Calculated properties

With transition-state theory on optB88-vdW//r2SCAN+rVV10, we obtain for the reaction [C6H6N]* + Si(NCO)4 → NCO* + [C6H6N]Si(NCO)3 at a full inhibitor layer of aniline (bound by aniline → C6H6N* + ½ H2; 5.4 per nm²), less one molecule per cell, on bare (111) face of copper (1.48 nm² supercell, gas pressure 10 Pa) (remark: not checked against measurements; with estimated vibrations) a log10 k in s⁻¹ for the product desorption step at 250 °C of 11.8.

Calculations on the reaction Cl* + Hf(MeCp)2Me(OMe) → Me* + Hf(MeCp)2Cl(OMe) (Hf(MeCp)2Me(OMe) = methoxo(methyl)bis(methylcyclopentadienyl)hafnium) on chlorinated monoclinic HfO$_2$(-111) surface with 2.3 terminal and 6.9 bridging Cl atoms per nm² (slab cell with a surface area of 1.31 nm²) with ωB97M-V//r2SCAN+rVV10 (remark: not checked against measurements; includes the strain of a crowded layer) yield a ΔE$_{rxn}$ (separated reactants → adsorbed products) of -0.69 eV, a ΔE$_{rxn}$ (separated reactants → separated products) of 0.11 eV and a ΔE$_{des}$ (gaseous product) of 0.80 eV.